Calculations on GaB3N2As2 (P3m1) (using the GaB3N2P2 cell parameters) with rev-vdW-DF2 (remark: doubtful: the gap is so narrow that the bands may be crossed or inverted) yield a calculated minimum vertical band gap of 0.586 eV.
Calculations on Pt6InBi (P4/mmm) with GGA-PBE yield a near-Fermi-level density of states (DOS, window half-width ≈ 0.2 eV) of 0.441 states/eV per atom.
With GGA-PBE, we obtain for ZnV2O6 (C2/m) (+2.4% biaxial strain in the (100) plane) (remark: doubtful: this method may have relaxed the cell to another structure than the given one) a lattice parameter along the a axis of 9.701 Å, a cell length b of 3.655 Å, a cell parameter along the c axis of 7.135 Å, a crystallographic density Dx of 3.502 g/cc, an average nearest-neighbor distance of 1.756 Å and a minimum first-shell distance around V of 1.663 Å. Measurements on unstrained ZnV2O6 (C2) find a density of 4350 kg/m³, or 4.35 g/cm³.
Calculations on YAl3Ga2N6 (P3m1) with PET-MAD-S 1.6 (machine-learned potential) yield a mean atomic volume of 9.6 Å^3/atom.
Calculations on In3GaP2As2 (Cm) (+1.5% biaxial strain in the (001) plane) with PBE+D3(BJ) (remark: doubtful: the gap is so narrow that the bands may be crossed or inverted) yield a calculated minimum vertical band gap of 0.119 eV.
Calculations on Fe5Ni2 (C2/m) (-2.4% biaxial strain parallel to (001)) with EAM (force field) yield a mean atomic volume of 10.6 Å^3/atom.
With PET-OMat-S (machine-learned potential), we obtain for Cd5Zn3SSe7 (R3m) (-3.6% biaxial strain parallel to (0001)) a strain energy of 19.85 meV/atom and an average of the two in-plane principal stresses (tension taken as positive) of -3.381 GPa.
Calculations on calcium bromide chloride (P2/m) (-2.4% biaxial strain parallel to (001)) with HSE yield a calculated bandgap of 6.18 eV.
With GGA-PBE, we obtain for TiTaC2 (R-3m) (ε = +2% along [0001], all other strain components zero) a near-Fermi-level density of states (DOS, window half-width ≈ 0.2 eV) of 0.304 states/eV per atom and a mean Fermi velocity ⟨vF⟩ of 6.707 10⁵ m/s.
Calculations on YCuTe2 (P3m1) (+2.4% biaxial strain parallel to (10-10)) with GGA-PBEsol (remark: without LO-TO splitting) yield a top zone-centre optical mode of 179 cm^-1.
With GGA-PBE, we obtain for GaP (R-3m) a hole effective mass (harmonic mean over directions) of 0.205 mₑ. Experimentally, GaP (sphalerite, F-43m) has a hole mass of 0.67 m_e.
Calculations on ScAlN2 (R-3m) (-1% biaxial strain parallel to (11-20)) with vdW-DF-cx yield a mean atomic volume of 9.7 Å^3/atom.
With revPBE, we obtain for HfZr2Ti2N5 (I4/mmm) a near-Fermi-level density of states (DOS, window half-width ≈ 0.2 eV) of 0.408 states/eV per atom.
With LAK, we obtain for HfCd (P4/nmm) a near-Fermi-level density of states (DOS, window half-width ≈ 0.2 eV) of 0.405 states/eV per atom and a mean Fermi velocity ⟨vF⟩ of 5.517 10⁵ m/s.
Calculations on Au5Pd (R32) with GGA-PBE yield a mean atomic volume of 17.5 Å^3/atom.
Calculations on a 2D form of Sb2STe2 (biaxially strained in plane by +2.25%) with GGA-PBEsol (remark: doubtful) yield an ionization energy of 5.90 eV.